r2SCAN meta-GGA run on indium zinc oxide (amorphous, 1 In per 1 Zn), O atom (bonded to 3 In and 1 Zn; 3.14 Å from the defect) at interstitial H (charge -1; as a hydroxyl; nearest metals In at 2.6 Å, In at 2.6 Å, Zn at 2.7 Å, In at 2.7 Å and Zn at 2.7 Å) (remark: such values missed their lab check; a learned potential made the glass; the structure isn't a minimum in HSE06; it may ionize in a larger cell; metals trap two of the electrons, and in HSE06 such forms are almost never as stable as charge +1; includes a lasting rearrangement of the glass) finished: quadrupole coupling C_Q of ¹⁷O = 2.19 MHz, field-gradient asymmetry η = 0.61
LAK on r2SCAN geometries run on amorphous InGaZnO4 (cooled at 3 K/ps), O atom (bonded to 1 In, 1 Ga and 2 Zn; 2.77 Å from the defect) at an O vacancy (charge 0; the missing O was bonded to 3 Ga; nearest metals Ga at 1.7 Å, Ga at 1.9 Å, Ga at 2.4 Å, Ga at 2.8 Å and Zn at 3.3 Å) (remark: such values missed their lab check; a learned potential made the glass) finished: quadrupole coupling C_Q of ¹⁷O = -3.82 MHz
HSE06 on r2SCAN geometries run on a-In–Ga–Zn–O with cation ratio In:Ga:Zn = 2:2:1, O atom (bonded to 3 In and 1 Ga; to 3 In without the defect; 3.67 Å from the defect) at interstitial H (charge -1; as a hydroxyl; nearest metals Ga at 2.4 Å, In at 2.4 Å, Zn at 2.5 Å, Zn at 2.7 Å and In at 3.1 Å) (remark: such values missed their lab check; a learned potential made the glass; metals trap two of the electrons, and in HSE06 such forms are almost never as stable as charge +1; includes a lasting rearrangement of the glass) finished: quadrupole coupling C_Q of ¹⁷O = -2.97 MHz
LAK on r2SCAN geometries run on a-In–Ga–Zn–O with cation ratio In:Ga:Zn = 2:3:1, O atom (bonded to 1 In and 2 Ga at 1.83 to 2.19 Å), defect-free, quenched sample 1 (remark: such values missed their lab check; a learned potential made the glass) finished: quadrupole coupling C_Q of ¹⁷O = 5.33 MHz
LAK on r2SCAN geometries run on a-In–Ga–Zn–O with cation ratio In:Ga:Zn = 5:1:6, O atom (bonded to 1 In, 1 Ga and 2 Zn; 3.29 Å from the defect) at an O vacancy holding one H (charge -1; as H on metal; the missing O was bonded to 1 In, 1 Ga and 2 Zn; nearest metals Zn at 1.9 Å, Ga at 1.9 Å, In at 2.2 Å, Zn at 2.3 Å and Zn at 3.4 Å) (remark: such values missed their lab check; a learned potential made the glass; it may ionize in a larger cell; metals trap two of the electrons, and in HSE06 such forms are almost never as stable as charge +1; the sign means little, as η is near 1) finished: quadrupole coupling C_Q of ¹⁷O = -2.98 MHz
LAK on r2SCAN geometries run on indium gallium oxide (amorphous, 1 In per 1 Ga), O atom (bonded to 2 In and 1 Ga; 3.29 Å from the defect) at an O vacancy holding two H (charge +2; as one H on metal and a hydroxyl; the missing O was bonded to 2 In and 1 Ga; nearest metals Ga at 1.9 Å, In at 2.3 Å, In at 2.3 Å, Ga at 3.6 Å and In at 3.7 Å) (remark: such values missed their lab check; a learned potential made the glass) finished: quadrupole coupling C_Q of ¹⁷O = 3.51 MHz
r2SCAN with semicore states run on a-In–Ga–Zn–O with cation ratio In:Ga:Zn = 2:1:2, O atom (bonded to 1 In and 2 Zn at 1.86 to 2.13 Å), defect-free, quenched sample 4 (remark: such values missed their lab check; a learned potential made the glass) finished: quadrupole coupling C_Q of ¹⁷O = -3.36 MHz
HSE06 on r2SCAN geometries run on a-In–Ga–Zn–O with cation ratio In:Ga:Zn = 2:1:1, O atom (bonded to 3 In and 1 Zn; 3.30 Å from the defect) at an O vacancy (charge +2; the missing O was bonded to 1 In, 1 Ga and 2 Zn; nearest metals Zn at 1.9 Å, Ga at 2.0 Å, In at 2.0 Å, Zn at 2.7 Å and Zn at 3.7 Å) (remark: such values missed their lab check; a learned potential made the glass; includes a lasting rearrangement of the glass) finished: quadrupole coupling C_Q of ¹⁷O = 1.89 MHz